First-principles data

1. Ge-doped AlAs (F-43m, 6.25% of As sites substituted, 1.4×10²¹ cm⁻³), periodic array of neutral dopants, at the undoped r2SCAN lattice, no spin-orbit coupling: LAK on r²SCAN geometries (remark: the same calculation in HSE06 missed its lab check; the mass is rough, as the band is strongly mixed) optical effective mass of the holes 0.574 m_e, unscreened plasma energy 1.81 eV
2. Nb-doped 2H-MoS2 (P63/mmc) with 3.12% of Mo sites substituted (5.8×10²⁰ cm⁻³), bulk layered crystal, periodic array of neutral dopants, at the undoped r2SCAN+rVV10 lattice, no spin-orbit coupling: r²SCAN on r²SCAN+rVV10 geometries (remark: the same calculation in HSE06 missed its lab check) optical effective mass of the holes 0.863 m_e, unscreened plasma energy 0.960 eV
3. Ta-doped 2H-MoS2 (P63/mmc) with 3.12% of Mo sites substituted (5.8×10²⁰ cm⁻³), bulk layered crystal, periodic array of neutral dopants, at the undoped r2SCAN+rVV10 lattice, no spin-orbit coupling: HSE06 on r²SCAN+rVV10 geometries (remark: this method missed its lab check) optical effective mass of the holes 0.773 m_e, unscreened plasma energy 1.01 eV
4. GaAlAs2 (P-4m2) with Zn on 6.25% of the Ga sites (6.8×10²⁰ cm⁻³), ordered alloy, periodic array of neutral dopants, at the undoped r2SCAN lattice, no spin-orbit coupling: TASK on r²SCAN geometries (remark: the same calculation in HSE06 missed its lab check) optical effective mass of the holes 0.489 m_e, unscreened plasma energy 1.39 eV
5. BAs (F-43m) with Zn on 3.12% of the B sites (1.1×10²¹ cm⁻³), periodic array of neutral dopants, at the undoped r2SCAN lattice, no spin-orbit coupling: LAK on r²SCAN geometries (remark: the same calculation in HSE06 missed its lab check) optical effective mass of the holes 0.378 m_e, unscreened plasma energy 2.04 eV
6. Ca-doped GaAs (F-43m, 6.25% of Ga sites substituted, 1.4×10²¹ cm⁻³), periodic array of neutral dopants, at the undoped r2SCAN lattice, no spin-orbit coupling: LAK on r²SCAN geometries (remark: the same calculation in HSE06 missed its lab check; the mass is rough, as the band is strongly mixed) optical effective mass of the holes 0.731 m_e, unscreened plasma energy 1.61 eV
7. V-doped 2H-MoSe2 (P63/mmc) with 4.17% of Mo sites substituted (6.7×10²⁰ cm⁻³), bulk layered crystal, periodic array of neutral dopants, at the undoped r2SCAN+rVV10 lattice, no spin-orbit coupling: TASK on r²SCAN+rVV10 geometries (remark: the same calculation in HSE06 missed its lab check; the sampled k-points may miss some valleys) optical effective mass of the holes 1.06 m_e, unscreened plasma energy 0.934 eV
8. Zn-doped GaP (F-43m, 3.9×10²⁰ cm⁻³, 1.56% of Ga sites substituted), periodic array of neutral dopants, at the undoped r2SCAN lattice, no spin-orbit coupling: DFT-r2SCAN (remark: the same calculation in HSE06 missed its lab check) optical effective mass of the holes 0.453 m_e, unscreened plasma energy 1.08 eV